Simulation summary

compound, symmetry, system, theory, ideal tensile strength [GPa], tensile strain at the peak stress [%]
Ag2Ni3Mn3FePt(AsO4)2(PO4)4, No. 5, along: 0 1 0, r²SCAN+U, 9.0, 15